DFT results

[DFT-r2SCAN] Ti₂Ta₃B₆ (Amm2, No. 38): compression modulus = 276 GPa
[DFT-r2SCAN] Y₆Ni₂Pt (P6̄2m, No. 189): atomic volume = 24.1 A^3/atom
[DFT-HSE06] La₁₆WMo₇O₄₈ (Cm, No. 8): calculated band gap Eg = 4.98 eV
[DFT-r2SCAN] LiLa₃Ge₃ (Cmcm, No. 63): formation energy from the elements = -0.81 eV atom⁻¹
[r²SCAN+rVV10] Pb2InI5 (I4/mcm), (301) surface (remark: perhaps lowered by a distortion): γ_surf = 0.26 J m⁻²
[r²SCAN, averaged at 300 K, over all directions] CaY2S4 (Pnma): avg. mh* = 1.06 m_0
[r²SCAN+rVV10] Ba₃SiS₅ (Pnma, No. 62): compression modulus = 46 GPa
[DFT-r2SCAN] VZn₂Al (P4/mmm, No. 123): compression modulus = 104 GPa
[r²SCAN+rVV10, harmonic] LaSiTe₃ (R3̄, No. 148): frequency of the lowest-lying optic mode at the Brillouin-zone centre (r²SCAN, imaginary taken as negative) = 18 cm-1, ω_max(Γ) (r2SCAN, no LO-TO splitting) = 499 cm-1, min. cell-doubling phonon freq. (r2SCAN, imaginary as negative) = 11 cm-1, largest imaginary phonon frequency (r2SCAN, given as negative, 0 if none) = 0 cm-1, maximum phonon energy ħω_max (r²SCAN) = 500 cm-1, phonon DOS centroid (r2SCAN) = 140 cm-1
[r²SCAN, against HSE06's band edges] MgAs2 (I4122), Sn on As's site: donor level below the CBM = 1.10 eV, acceptor ionization energy = 0.75 eV, depth of the defect's deepest level from the nearer band edge = 0.74 eV, defect PL peak position = 0.54 eV, classical capture barrier height in the configuration coordinate diagram = 0.34 eV
[the study of doping limits (r²SCAN+rVV10, against HSE06's band edges)] Ge₂TeSe (Pm, No. 6): n-type Fermi-level limit below EC = 0.45 eV, p-type doping limit above the VBM = -0.75 eV, lower of the two doping limits, each measured into the gap from its band edge = -0.75 eV
[r²SCAN, harmonic] Ni3Sn-type LaAl₃: frequency of the lowest-lying optic mode at the Brillouin-zone centre (r²SCAN, imaginary taken as negative) = 106 cm-1, ω_max(Γ) (r2SCAN, no LO-TO splitting) = 330 cm-1, min. cell-doubling phonon freq. (r2SCAN, imaginary as negative) = 58 cm-1, largest imaginary phonon frequency (r2SCAN, given as negative, 0 if none) = 0 cm-1, maximum phonon energy ħω_max (r²SCAN) = 330 cm-1, phonon DOS centroid (r2SCAN) = 202 cm-1
[G₀W₀@r²SCAN] Mg₂SnGeP₄ (I4̄, No. 82), start: r²SCAN: G0W0-corrected r2SCAN minimum direct band gap = 2.46 eV, difference between the direct and fundamental band gaps (G0W0 from r2SCAN) = 0.00 eV
[DFT-r2SCAN] MnFe₄Ga (P1̄, No. 2), (0 0 1) facet: workfunction = 3.79 eV
[DFT-r2SCAN] Li8CuTa7O24 (P1): calculated density = 7.13 g/cm3, energy relative to competing phases = 166 meV per atom, E_coh = 6.05 eV atom⁻¹
[DFT-r2SCAN] MnFe₈ (I4/mmm, No. 139), (3 3 2) facet: γ_surf = 2.49 J m⁻²
[DFT-r2SCAN] Ag₂WO₄ (P1̄, No. 2): calculated density = 7.66 g/cm3, energy relative to competing phases = -12 meV per atom, E_coh = 5.00 eV atom⁻¹; vs experiment: Ag2WO4 (high-temperature, Pnn2): density 7.88 g/cm³
[a fit to the RPA's screening (on r²SCAN's bands)] Hf₂TiO₆ (Pbcn, No. 60): reciprocal screening length = 1.45 Å⁻¹
[DFT-HSE06] rhombohedral Al₄C₃ (R3̄m, No. 166): net magnetization = 0.00 μB per atom
[r²SCAN+rVV10] Cu₃TaTe₄ (I4̄2m, No. 121), (1 0 0) facet: valence band maximum below the vacuum level = 5.33 eV
[DFT-r2SCAN] CuAu (Imma): calculated density = 14.87 g/cm3, energy relative to competing phases = -5 meV per atom, E_coh = 3.71 eV atom⁻¹, total DOS at the Fermi energy = 0.26 per eV per atom; vs experiment: CuAu (tetra-auricupride, P4/mmm): density 15.03 g/cm³
[RPBE] FeCo₄Ga₃ (P4/mmm, No. 123), (0 0 1) facet: DFT-RPBE adsorption energy E_ads of N = 0.75 eV
[r²SCAN+U] Cr₃(PO₄)₂ (P2₁/c, No. 14): highest magnetic moment on any atom = 3.16 μ_B, saturation magnetization = 0.00 T, energy of the lowest non-ferromagnetic order relative to the ferromagnetic state = -20 meV per magnetic atom
[DFT-HSE06] body-centered cubic Ag₃PO₄: net magnetization = 0.00 μB per atom
[r²SCAN+U] MnCr8Hf7F48 (P-1): formation energy from the elements = -3.47 eV atom⁻¹
[G₀W₀@r²SCAN, before the exciton] Mo₂Te₃Se (P2₁/m, No. 11): calculated G0W0 band gap without excitonic effects = 0.96 eV
[DFT-r2SCAN] monoclinic BaIrO₃ (C2/m, No. 12): calculated band gap Eg = 0.00 eV; vs experiment: BaIrO3 (9R, C2/m): optical gap 0.15 eV (single crystal, approximate, gap opening below the 180 K magnetic transition)
[DFT-r2SCAN] AgBiW2O8 (C2/m): formation energy from the elements = -1.89 eV atom⁻¹
[r²SCAN+U] BaTi₄O₉ (Pmmn, No. 59): elastic shear modulus = 60 GPa, modulus of elasticity in tension = 159 GPa
[DFT-r2SCAN] Sc₄CN (P2/m, No. 10): highest magnetic moment on any atom = 0.09 μ_B, saturation magnetization = 0.00 T, Fermi-level spin polarization magnitude = 0.00 %, energy of the lowest non-ferromagnetic order relative to the ferromagnetic state = -20 meV per magnetic atom
[DFT-HSE06] KNaGdNbO₅ (P4/nmm, No. 129): calculated band gap Eg = 4.73 eV
[the study of a defect (r²SCAN, against HSE06's band edges)] Na₃Ca₃AlP₄ (P6₃mc, No. 186), Zn_Al: defect formation energy E_f (EF at midgap, most favorable chemical potentials) = 0.08 eV